Task: estimate the DFT-r2SCAN result for Hf6ZnSe2 [P-62m, #189].
Answer: Fermi-level DOS including spin-orbit effects 0.41 per eV per atom

Task: estimate the r²SCAN+rVV10 result for C10H8Dy2N4O14S [C2/c, #15].
Answer: electron effective mass along b 4.1 mₑ, electron effective mass at 9° from the c axis 6.3 mₑ and electron effective mass at 9° from the normal to the bc plane 24 mₑ